Computed values

crystal & system & functional & remark & result \\
\hline
elementary step CH$_{2}$CHN(CH$_{2}$)CH$_{2}$* + * → CH$_{2}$CHNCH$_{2}$* + CH$_{2}$* on Al-terminated Ni$_{2}$Al$_{3}$(10-11) & - & RPBE//rev-vdW-DF2 & - & activation barrier from the adsorbed reactant 1.54 eV \\
reaction Rh(Me-amd)(CO)2* → Rh(Me-amd)(CO)* + CO* on Rh(111) precovered with 7.6 CO per nm² & 1.57 nm² cell, Me-amd: N,N'-dimethylacetamidinate & r2SCAN+rVV10//rev-vdW-DF2 & the same calculation in rev-vdW-DF2 missed its lab check on clean surfaces' barriers; the slab's lower magnetic state isn't used & activation barrier from the adsorbed reactant 0.22 eV; energy of the transition state less that on the clean surface, both relative to the gas 0.65 eV \\
SiH$_{3}$N(CH$_{3}$)$_{2}$* → SiH$_{2}$N(CH$_{3}$)$_{2}$* + H* over Si-terminated CoSi$_{2}$(111) in the presence of 3.6 N(CH$_{3}$)$_{2}$ per nm² & A = 1.12 nm² & r2SCAN+rVV10//rev-vdW-DF2 & the same calculation in rev-vdW-DF2 missed its lab check on clean surfaces' barriers & activation barrier from the adsorbed reactant 0.76 eV; energy of the transition state relative to the gas-phase reactant 0.26 eV \\
reaction Al(C2H5)(acac)* → Al(acac)* + C2H5* on Al/Cu-terminated η2-CuAl(001) (axes b < c < a) & acac: acetylacetonate & RPBE//rev-vdW-DF2 & the barrier may be too low, as DFT didn't follow the whole path; a much lower path may exist & activation barrier from the adsorbed reactant 1.30 eV \\
Al(CH3)2(Cp)(ads) → Al(CH$_{3}$)$_{2}$(ads) + Cp(ads) on RhAl(110) with Al/Rh termination & - & optB88-vdW//rev-vdW-DF2 & the same calculation in rev-vdW-DF2 missed its lab check; an adsorbate's ring lies on the surface, and has nearly left its metal; only an estimate, as no saddle converged & activation barrier from the adsorbed reactant 0.18 eV \\
CH$_{3}$CH$_{2}$I* → CH$_{2}$CH$_{2}$I* + H* on EtCp-precovered Ir(111) (1.9 EtCp/nm²) & A = 1.61 nm² & RPBE//rev-vdW-DF2 & further bonds break past the saddle & activation barrier from the adsorbed reactant 0.47 eV; reverse activation barrier from the separately adsorbed products 0.40 eV \\
CH$_{3}$C(C)C(C)CH$_{3}$(a) → CH$_{3}$C(C)C(C)CH$_{2}$(a) + H(a) on RuAl(110)-Al/Ru & - & rev-vdW-DF2 & this method missed its lab check & activation barrier from the adsorbed reactant 0.97 eV \\
Ti(C$_{6}$H$_{6}$)$_{2}$* → Ti(C$_{6}$H$_{6}$)* + C$_{6}$H$_{6}$* on the Si/Ti-terminated C54-TiSi$_{2}$(131) surface, indexed with a < b < c & - & RPBE//rev-vdW-DF2 & the saddle is mainly another motion than the bond's breaking & activation barrier from the adsorbed reactant 1.08 eV; energy of the transition state relative to the gas-phase reactant 0.88 eV \\